Computed values

We ran r2SCAN+rVV10 on a Cl atom (bonded to 3 Mo of the surface; one of 3 alike) of the adsorbed product of the step MoCl3* → MoCl2* + Cl* (earlier: MoCl5 dissociates at its bond to Cl, then the fragment gives Cl to the face) on clean Mo(110) (adsorbed at an areal density of 0.89/nm²) (remark: the product may have lower forms) and found that its d$_{min}$(Cl_ads–Mo_surf) is 2.50 Å, its longest Cl–Mo(surf) bond length is 2.58 Å and its height above the topmost non-hydrogen atom of the adsorbate-free surface is 1.9 Å.